{"compound": "WGeSi", "space_group": "Ibam", "system": "(100) surface, 12.0 Å film", "method": "r2SCAN", "remark": "doubtful: it includes the strain energy of another functional's geometry", "surface energy [J/m2]": 2.12}
{"compound": "Ti2VC3", "space_group": "Immm", "system": "(0 0 1) slab, t_film = 4.5 Å", "method": "PET-OMat-S (machine-learned potential)", "surface energy [J/m2]": 3.34}